Calculated properties

Compound & Space group & System & Functional & Remark & Result \\
\hline
ordered MnAlSi$_{0.75}$Ge$_{0.25}$ & #107 & - & SevenNet-l3i5 (machine-learned potential) & - & compression modulus 140 GPa \\
Ir1 Mn1 Ni1 V1 & #47 & +2% axial strain along [100] at fixed cross-section & DFT-PBEsol & doubtful; without LO-TO splitting & highest-frequency Γ mode without LO–TO splitting 256 cm^-1 \\
C2 Cd1 Ni1 O6 & #148 & - & DFT-HSE06 & - & formation energy -1.49 eV/atom \\
O4 Si1 Sr2 & #139 & - & DFT (LDA) & - & average electron effective mass 0.53 m_0 \\